1. peroxide defect formed by hole self-trapping (charge state +2) in amorphous In-Ga-Zn-O (In:Ga:Zn = 2:1:3), Fermi level at the conduction band minimum, against the perfect film: HISS (remark: a learned potential made the glass; not checked against measurements, and a related check on crystals missed) standard deviation over sites at the top of the valence band of the formation energy (charge +2) 0.36 eV